Simulation summary

* interstitial H in non-crystalline In-Ga oxide of metal ratio In:Ga = 1:2, sample #3, 180 atoms: HISS + transition-state theory with r2SCAN prefactors (remark: a learned potential made the glass; the activation energy is too high, to judge by measurements) defect diffusivity at 100 °C in charge state +1, as log10(D in cm²/s) -17.9, defect diffusivity at 200 °C in charge state +1, as log10(D in cm²/s) -14.3, defect diffusivity at 300 °C in charge state +1, as log10(D in cm²/s) -11.9, defect diffusivity at 400 °C in charge state +1, as log10(D in cm²/s) -10.3